DFT results

Crystal; Symmetry; Case; Functional; Result
SnCoCl5F; P1; P = 1 GPa; PET-OMat-S (machine-learned potential); wavenumber of the lowest-lying optical phonon at the Brillouin zone centre (negative if imaginary) 80.66 cm⁻¹
Al4CuW; P4/mmm; -; DFT (PBEsol); "wavenumber of the lowest-lying optical phonon at the Brillouin zone centre (negative if imaginary) 136.3 cm⁻¹; phonon contribution to the basal-plane electrical resistivity at 300 K 22.97 μΩ-cm; c-axis resistivity due to electron-phonon scattering at 300 K 21.06 μΩ-cm; λep 0.378; electron mean free path at 300 K 7.514 nm"